{"compound": "SiMe4 adsorbed on hydroxylated monoclinic HfO2(001), with 7.6 bridging OH per nm²", "system": "coverage 0.95 per nm², intact", "method": "r2SCAN+rVV10", "shortest nonbonded H···Hf distance between adsorbate H and surface Hf [Å]": 2.98}